DFT results

B2BaIrRu (I-4m2, no. 119) was studied in Meep, on r²SCAN, where its ER of the wire-grid polarizer (WGP) at 248 nm equals 33.2 dB and its transmission of the wire grid at 248 nm equals 44 %. Bi4O11SrTa2Te (Pmc21, no. 26) (gap: HSE06, wavelength: 248, period: 100, width: 30, height: 180) was studied in Meep, on r²SCAN with the gap of HSE06, where its ER of the wire-grid polarizer (WGP) at 248 nm equals 61.4 dB and its transmission of the wire grid at 248 nm equals 34 %.